Simulation summary

SiC (P63/mmc) by DFT-PBE (remark: doubtful: it includes the strain energy of another functional's geometry) => ΔH_f 0.5 eV/atom [experiment: SiC (β, cubic, F-43m): formation enthalpy = -65.3 kJ/mol (298 K)]
trigonal ScInN2 (No. 156) by DFT-PBEsol => static dielectric constant 13